First-principles data

Ni2Cu5 [C2/c], at the lattice parameters of Pd2Cu5
functional: vdW-DF2
density of states within about 0.4 eV of the Fermi level: 0.823 states/eV per atom

In7Bi2 [P-31m]
functional: PET-MAD-S 1.6 (machine-learned potential)
elastic constant C11: 47.55 GPa
elastic constant C12: 41.03 GPa
elastic constant C13: 36.64 GPa
elastic constant C33: 50.72 GPa
elastic constant C44: 0.70 GPa

C14H8O2 [P2_1/c], at 1 gigapascals
functional: r²SCAN0
calculated smallest direct gap: 4.273 eV

Al4S4SeTe [C2/m]
functional: PBEsol
onset of strong absorption (10 per μm): 1.846 eV
reflectance at 589 nm: 36.66 %
refractive index at 589 nm: 3.855
extinction coefficient at 589 nm: 0.881
refractive index at 193 nm: 1.620
extinction coefficient at 193 nm: 1.825

ordered NaCdGe0.5Sn0.5 [P-6m2], at the lattice parameters of Na2Zn2GeSn
functional: PBEsol+SOC
calculated band gap: 0.00 eV

TiIrSi [Pnma], at 5 gigapascals
functional: r²SCAN
calculated band gap: 0.00 eV

Ti3Nb3Pt2 [R32]
functional: r²SCAN
volume: 16.5 Å³/atom

Sn2ZrS4Te2 [P-3m1], -2.25% uniaxial strain along [11-20]
functional: r²SCAN+rVV10
lattice constant a: 3.791 Å
lattice constant c: 18.91 Å
density: 5.099 g/cm³
mean distance to the nearest neighbour: 2.656 Å
shortest distance from S to its first shell of neighbours: 2.583 Å
longest distance from S to its first shell of neighbours: 2.629 Å

magnesium ferrite [Fd-3m]
functional: MGGAC
remark: not the ground state
calculated band gap: 0.78 eV

CeYNi2Bi2 [P-4m2]
functional: PBEsol
density: 9.463 g/cm³
mean distance to the nearest neighbour: 2.787 Å
lattice constant a: 4.561 Å
lattice constant c: 6.447 Å
mean distance from the Y site to its 4 nearest neighbours: 2.811 Å

InB3N4 [Amm2], under biaxial strain of -0.75% in the (010) plane
functional: HSE06
volume: 9.6 Å³/atom

ordered PbS0.5Se0.5, two-dimensional crystal, ε_biax = -1.6% in plane
functional: LDA
remark: doubtful
ionization potential: 4.25 eV